Computed values

Compound & Symmetry & Case & Functional & Remark & top zone-centre optical mode [cm-1] \\
\hline
MgSn$_{3}$ & #221 & cell parameters taken from LaSn$_{3}$ & MACE-MPA-0 (machine-learned potential) & without LO-TO splitting & 110 \\
HfMo2VO8 & C222 & - & PET-OMat-S (machine-learned potential) & not the ground state; without LO-TO splitting & 751 \\
Cd$_{4}$SSe$_{2}$Te & #123 & - & DFT-r2SCAN & without LO-TO splitting & 262 \\
Cd$_{4}$S$_{2}$SeTe & #156 & -3% [0001] uniaxial strain, lateral dimensions fixed & DFT-PBEsol & without LO-TO splitting & 295 \\
ordered W0.5Mo0.5IrRu2 & #38 & - & PET-OMat-S (machine-learned potential) & without LO-TO splitting & 236 \\
Ba$_{2}$Au$_{4}$Sn$_{2}$SeS$_{5}$Te$_{2}$ & #1 & - & PET-OMat-S+D3(BJ) (machine-learned potential) & without LO-TO splitting & 323 \\
sodium scandium niobium oxide (NaSc2NbO6) & R3 & - & MACE-MPA-0 (machine-learned potential) & without LO-TO splitting & 679 \\
MoAu$_{3}$Ni & #15 & - & PET-OMat-S (machine-learned potential) & without LO-TO splitting & 199 \\
WMo$_{2}$TaSe$_{8}$ & #156 & - & r2SCAN+D3(BJ) & without LO-TO splitting & 349 \\
Ba$_{4}$CoCuSi$_{6}$ & #42 & - & DFT-r2SCAN & without LO-TO splitting & 371 \\
Sc$_{3}$CrHf$_{3}$N$_{8}$ & #166 & - & MACE-MPA-0 (machine-learned potential) & without LO-TO splitting & 615 \\
CaZrN$_{2}$ & #166 & - & DFT (LDA) & without LO-TO splitting & 619 \\
K$_{3}$SbO$_{4}$ & #218 & - & MACE-MPA-0 (machine-learned potential) & without LO-TO splitting & 706 \\
Fe$_{5}$Co$_{3}$Ni$_{6}$ & #8 & - & EAM (force field) & without LO-TO splitting & 299 \\
Fe$_{2}$NiPtGe$_{8}$ & #71 & - & SevenNet-l3i5 (machine-learned potential) & without LO-TO splitting & 309 \\
Sr2LuNbO6 & C2/m & - & DFT-PBEsol & without LO-TO splitting & 789 \\